Calculated properties

c-silicon, interstitial tungsten (Wᵢ), charge +1, spin 1/2, about C3v symmetry, nucleus: Si with 4 Si at 2.35 to 2.36 Å, 4.53 Å from the atom with the most spin, mean of 3 alike
functional: r2SCAN on HSE06 geometries
remark: sensitive to the k-mesh
atomic spin population (Voronoi partitioning): 0.004 electrons

ZB gallium(III) arsenide, arsenic vacancy (V_{As}), charge 0, spin 1/2, about Cs symmetry, nucleus: As with 4 Ga at 2.44 to 2.48 Å, 2.48 Å from the atom with the most spin, mean of 2 alike
functional: r2SCAN on HSE06 geometries
remark: this charge is never the stable one
atomic spin population (Voronoi partitioning): 0.059 electrons